First-principles data

Q: What does optB88-vdW give for Na substituting for Zr (Na_{Zr}) in HfZrAsP (P6_3mc) (1/8 substitution)?
A: The DOS near E_F (about ±0.4 eV) is 0.340 states/eV per atom.

Task: estimate the optB88-vdW result for Si substituting for Ga (Si_{Ga}) in Y2Co4GaGe3 (P-4m2) (1/4 substitution).
Answer: DOS near E_F (about ±0.4 eV) 0.773 states/eV per atom

Q: What does PBEsol give for Cu substituting for Mn (Cu_{Mn}) in MnFeCo3Ni3 (Pmmm) (1/4 substitution) (remark: doubtful: it relaxed to a cell whose proportions differ from the given one's by over 8%)?
A: The DOS near E_F (about ±0.4 eV) is 1.212 states/eV per atom, the degree of spin polarisation around E_F is -18.95 %, the net μ_spin per cell is 41.62 Bohr magnetons and the max. atomic spin moment m_s is 2.691 Bohr magnetons.

Task: estimate the r2SCAN+D3(BJ) result for a neutral Ta interstitial (Ta_{i}) in TaMoSSe3 (P3m1) (supercell size: 48 atoms).
Answer: DOS near E_F (about ±0.4 eV) 0.322 states/eV per atom

Task: estimate the MS1 result for Ba2CaRuO6 (I4/m) (remark: not the ground state).
Answer: DOS near E_F (about ±0.4 eV) 0.338 states/eV per atom, degree of spin polarisation around E_F 96.29 % and max. atomic spin moment m_s 1.359 Bohr magnetons

Task: estimate the WC result for Au substituting for Cu in Ir7Cu (Fm-3m) (1 in 4).
Answer: DOS near E_F (about ±0.4 eV) 1.193 states/eV per atom

Task: estimate the r2SCAN+SOC result for PdZnIn4 (P4/mmm).
Answer: DOS near E_F (about ±0.4 eV) 0.315 states/eV per atom

Task: estimate the HSE12s result for Y6CoNiTe2 (Pm).
Answer: DOS near E_F (about ±0.4 eV) 0.703 states/eV per atom and formation energy referenced to the P21/m phases of Y3CoTe and Y3NiTe 5.352 meV per atom

Task: estimate the PBEsol result for Zn substituting for Ni (Zn_{Ni}) (site 3 of 5) in Ni12Sn3Bi (P4/mmm) (doped with 2.08% zinc).
Answer: DOS near E_F (about ±0.4 eV) 0.616 states/eV per atom

Q: What does r²SCAN give for Ni substituting for Co (Ni_{Co}) in Fe5CoPt4 (Pmmm) (1/4 substitution)?
A: The DOS near E_F (about ±0.4 eV) is 0.649 states/eV per atom, the degree of spin polarisation around E_F is -61.93 %, the net μ_spin per cell is 75.13 Bohr magnetons and the max. atomic spin moment m_s is 3.315 Bohr magnetons.

Task: estimate the TASK result for Ti substituting for Hf (Ti_{Hf}) in HfNi2B2 (I4/mmm) (1/5 substitution).
Answer: DOS near E_F (about ±0.4 eV) 0.493 states/eV per atom

Task: estimate the PBEsol result for a neutral vacancy on the N sublattice (V_{N}) (site 2 of 2) in Ca3CrN3 (Cmcm) (supercell size: 28 atoms).
Answer: DOS near E_F (about ±0.4 eV) 0.498 states/eV per atom, degree of spin polarisation around E_F 13.23 % and net μ_spin per cell 3.328 Bohr magnetons